- pristine tungsten (110) substrate, surface W atom (bonded to 10 W, and to S of the adsorbate; 0.1 Å above the adsorbate-free surface's top heavy atom; one of 2 alike) beside intact adsorbed MeSH, θ = 0.88 nm⁻²: PBEsol ΔSCF on r2SCAN+rVV10 geometries (remark: its lab check passed, but had no case like this; at best metastable, as a reacted form is lower) binding energy E_b of the tungsten 4f7/2 level with respect to the Fermi energy after calibration to one experimental line 31.21 eV, ΔBE(W 4f7/2) vs. the substrate peak -0.18 eV